DFT results

| Crystal | System | Theory | Remark | Result |
|---|---|---|---|---|
| bare Cu(111) | tricarbonyl(trimethylenemethane)ruthenium adsorbed on a full inhibitor layer of acetylacetone (enol) (bound by Hacac → C5H7O2* + ½ H2; 2.7 per nm²), less one molecule per cell,, 1.48 nm² cell | transition-state theory on optB88-vdW//r2SCAN+rVV10 | not checked against measurements; the inhibitors move aside, over an unknown barrier; with estimated vibrations | log10 of the rate constant of molecular desorption in s⁻¹ (150 °C) 11.1; log10 of the rate constant of molecular desorption in s⁻¹ (250 °C) 12.5 |
| bare TiN(100) | bis(ethylcyclopentadienyl)ruthenium adsorbed on a full inhibitor layer of acetone (bound by acetone → C3H5O* + ½ H2; 3.4 per nm²), 1.78 nm² cell | transition-state theory on rev-vdW-DF2//r2SCAN+rVV10 | not checked against measurements; with estimated vibrations | log10 of the rate constant of molecular desorption in s⁻¹ (150 °C) 12.3 |
| a-HfO2 slab with 6.7 surface OH per nm² | HfCl4 adsorbed on a full inhibitor layer of butyl(dimethylamino)dimethylsilane (bound by SiMe2(nBu)(NMe2) + H* → SiC6H15* + C2H7N; 2.5 per nm²), 1.19 nm² cell | transition-state theory on rev-vdW-DF2//r2SCAN+rVV10 | not checked against measurements; one patch of a glass that a learned potential made; with estimated vibrations | log10 of the rate constant of molecular desorption in s⁻¹ (150 °C) 12.3 |
| H-terminated Si(110) (one H per top-layer Si atom) | tricarbonyl(trimethylenemethane)ruthenium adsorbed, 1.25 nm² cell | transition-state theory on optB88-vdW//r2SCAN+rVV10 | not checked against measurements | log10 of the rate constant of molecular desorption in s⁻¹ (150 °C) 12.1; log10 of the rate constant of molecular desorption in s⁻¹ (250 °C) 13.0 |
| clean W(110) surface | MoOF4 adsorbed on a full inhibitor layer of bis(dimethylamino)dimethylsilane (bound by SiMe2(NMe2)2 → SiC4H12N* + C2H6N*; 1.3 per nm²), 1.48 nm² cell | transition-state theory on rev-vdW-DF2//r2SCAN+rVV10 | not checked against measurements; with estimated vibrations | log10 of the rate constant of molecular desorption in s⁻¹ (400 °C) 9.7; log10 of the rate constant of molecular desorption in s⁻¹ (550 °C) 11.3 |
| a-SiO2 slab with 4.1 surface OH per nm² | MoO2Cl2 adsorbed on a full inhibitor layer of (dimethylamino)dimethyl(octyl)silane (bound by SiMe2(nOct)(NMe2) + H* → SiC10H23* + C2H7N; 2.8 per nm²), less one molecule per cell,, 1.45 nm² cell | transition-state theory on HSE06-D3(BJ)//r2SCAN+rVV10 | not checked against measurements; one patch of a glass that a learned potential made; the reference layer relaxed to a lower form; the slab has a lower form; with estimated vibrations | log10 of the rate constant of molecular desorption in s⁻¹ (250 °C) 10.9; log10 of the rate constant of molecular desorption in s⁻¹ (400 °C) 12.6 |
| clean Ru(0001) surface | tetrakis(tert-butoxo)hafnium adsorbed on a full inhibitor layer of (dimethylamino)trimethylsilane (bound by SiMe3(NMe2) → SiC5H14N* + ½ H2; 1.9 per nm²), 1.57 nm² cell | transition-state theory on r2SCAN+rVV10 | not checked against measurements; with estimated vibrations | log10 of the rate constant of molecular desorption in s⁻¹ (150 °C) 12.6 |